Simulation summary

crystal	case	method	remark	result
hydroxylated alpha-Al₂O₃ (0001) carrying 15.3 × 10¹⁴ bridging OH/cm²	band of the bend of OH bonded to two Al (the highest in wavenumber of 3 such; 3 modes per cell) at the reacting site before the step O-H* + SiMe3(NMe2) → O-SiMe3* + HNMe2, lateral cell size 1.4 nm²	rev-vdW-DF2	not checked against measurements	IR intensity per cell with the field normal to the surface 25 km/mol
PH₃ adsorbed at the fluorinated (1̄11) face of monoclinic HfO₂, 18.3 F per square nanometre	non-dissociative adsorption, θ = 0.76 nm⁻²	RPBE-D3//r2SCAN+rVV10	not checked against measurements; the surface is metastable, as it has a lower form; a bond of the surface opens	E_ad (negative values indicate attraction to the surface) -0.42 eV
gas-phase ligand exchange Cu(P(CH3)3)Cp + AlH3 → CuH(P(CH3)3) + AlH2Cp	-	PBE0-D3(BJ)//ωB97X-D3(BJ)	not checked against measurements	enthalpy of reaction at 298 K 27.0 kJ mol⁻¹
pristine TiN(100)	reaction Mo(PhEt)2 → C16H19Mo* + H* (by C-H scission, on the surface's metal atoms; Mo(PhEt)2 = bis(ethylbenzene)molybdenum) at a full inhibitor layer of aniline (bound by aniline → C6H6N* + ½ H2; 4.5 per nm²), less one molecule per cell,, 1.78 nm² surface unit cell, gas-phase pressure of 10 Pa	transition-state theory on rev-vdW-DF2//r2SCAN+rVV10	not checked against measurements; other bonds change too; with estimated vibrations	Arrhenius activation energy of the reaction from the adsorbed state at 250 °C 1.59 eV; log10 of the forward rate constant from the adsorbed state (s⁻¹) at 250 °C -2.6; log10 of the rate constant of the reverse reaction in s⁻¹ at 250 °C 11.4
transformation of SiF₃(OP(O)(OH)₂) into SiF₄ and H₃PO₄ by reaction with HF under aqueous conditions	1 mol dm⁻³ in pure water, undissociated forms, no explicit solvent	ωB97M-V/SMD//B3LYP-D4	checked against only a few measurements; the continuum hydrates HF too weakly	reaction free energy at 25 °C -36.2 kJ mol⁻¹; electronic reaction energy -29.7 kJ mol⁻¹
silicon (Si)	substitutional vanadium, minimum-energy configuration at every charge state	HSE06	-	principal value of the isotropic elastic dipole tensor, P, for q = -1 and E_F = E_VBM (positive = expansive) 4.2 eV
an O vacancy near the interface of amorphous Al2O3 on β-Ga2O3(-201)	0.8 Å into the β-Ga2O3 from interface 2, at a site bonded to 3 Ga	HSE06	one site in one model	M_tot (spin) for charge state 0 0.00 μB; shortest Ga-Ga distance across the vacancy in charge state 0 2.61 Å
volume diffusion of Mn in fcc Cu	-	PBEsol	the same calculation in r2SCAN missed its lab check	E_m of the substitutional Mn–Cu vacancy pair 0.78 eV
S_Se in free-standing monolayer Janus 2H-WSSe	-	rev-vdW-DF2	not checked against measurements	formation energy when neutral (from α-S and solid Se) -0.57 eV
InGaZnO₄ quenched into the amorphous state at 270 K ps⁻¹	O atom (bonded to 2 In and 2 Zn; 3.44 Å from the defect) at an O vacancy (charge 0; the missing O was bonded to 1 In, 1 Ga and 2 Zn; nearest metals Zn at 1.7 Å, Zn at 1.7 Å, Ga at 1.7 Å, In at 2.4 Å and In at 3.4 Å)	r²SCAN	not checked against measurements; a learned potential made the glass; includes a lasting rearrangement of the glass; with the core hole its sign may differ	initial-state contribution to the O 1s binding energy shift from the average over O atoms in the defect-free film -0.26 eV; initial-state O 1s core-level shift (CLS) from the same atom's binding energy in the pristine structure 0.01 eV
dried a-SiO₂ substrate with strained Si exposed at the surface and free OH at 1.4 groups/nm²	reaction [C6H5N]H* + HfCl4 → [C6H5N]HfCl3* + HCl at a full inhibitor layer of aniline (bound by aniline → C6H6N* + H*; 1.4 per nm²), less one molecule per cell,, 1.45 nm² surface unit cell, gas-phase pressure of 10 Pa	transition-state theory on r2SCAN+rVV10	not checked against measurements; an unconfirmed saddle; one patch of a glass that a learned potential made; the slab has a lower form; with estimated vibrations	log10 A (s⁻¹), reaction from the adsorbed state, 250 °C 13.1; log10 of the forward rate constant from the adsorbed state (s⁻¹) at 250 °C -5.0
the reaction RuCl2(CO)2* → RuCl2(CO)* + CO* on Ru(0001) precovered with 9.8 O per nm²	1.02 nm² cell	RPBE//rev-vdW-DF2	the barrier may be too high, as the path starts above the reactants' lowest state	activation barrier relative to the adsorbed reactant 0.98 eV; coverage-induced shift of the transition-state energy from its clean-surface value, both relative to the gas phase 3.00 eV
CCHCHCC on the Al/Co-terminated (110) surface of CoAl	-	RPBE//rev-vdW-DF2	the same calculation in rev-vdW-DF2 missed its lab check	E_form using CH₄ gas and H₂ gas as references 7.22 eV
Y/F co-substituted tetragonal ZrO₂ of space group P42/nmc, with Y on 3.12% of cation sites and F on 1.56% of anion sites	zero external stress, random alloy modelled by one Zr₃₁YO₆₃F SQS	r2SCAN+rVV10	-	average Bader charge of Y 2.27 e; average Bader charge of Zr 2.70 e; average Bader charge of O -1.35 e; average Bader charge of F -0.83 e
isolated system of one neutral sulfur atom and one neutral bromine atom	lowest state found, referenced to the free atoms	scalar-relativistic ωB97M-V	not checked against measurements	E_int at R = 1.8 Å -0.962 eV; E_int at R = 2 Å -2.448 eV
dissociative electron attachment to gas-phase C₂HF forming CH⁻ and CF	parent molecule: fluoroacetylene	r2SCAN-D4//ωB97X-D3(BJ)	not checked against measurements	thermochemical threshold at 0 K 6.05 eV